Simulation summary

C diffusion along the coincidence interface of Ru(0001) with N-terminated wurtzite AlN(000-1), commensurate 4:3 interface supercell, rotated 30°, AlN strained 0.5%/0.5%
functional: DFT (PBEsol)
remark: the same calculation in r2SCAN missed its lab check; an idealized interface
migration barrier of the interstitial C (along [2-1-10]): 1.68 eV
migration barrier of the interstitial C (along [01-10]): 1.68 eV

C diffusion along the coincidence interface of Mo(110) with N-terminated wurtzite AlN(000-1), commensurate 6:5 interface supercell, rotated 19.5°, AlN strained 1.4%/-0.6%
functional: RPBE
remark: the same calculation in r2SCAN missed its lab check; an idealized interface; some host atoms leave their sites in the lowest form
migration barrier of the interstitial C (along [-111]): 1.82 eV
migration barrier of the interstitial C (along [1-12]): 1.82 eV